TASK gives an O-vacancy defect close to the Al2O3-on-In0.5Ga0.5As(001) interface (In0.5Ga0.5As termination: As) (1.0 Å into the amorphous Al2O3 from interface 1, the upper As-terminated (001) face of In0.5Ga0.5As against Al2O3, at a site bonded to 3 Al) (remark: one site in one model; shallow levels aren't counted; includes a wider rearrangement of the stack) a charge state stable throughout the band gap of In0.5Ga0.5As of 0.00 e.